DFT results

According to GGA-PBEsol, WCu4 [I4/mmm, No. 139] has a bulk modulus of 195 GPa. According to GGA-PBEsol, B5PAs2Sb2 [Imm2, No. 44] has a bulk modulus of 129 GPa. At the PET-OMat-S (machine-learned potential) level, Ta4Rh3 [P6/mmm, No. 191] shows a bulk modulus of 222 GPa. At the HSE06 hybrid DFT level, Pt2CuGa2 [P-3m1] shows a bulk modulus of 152 GPa.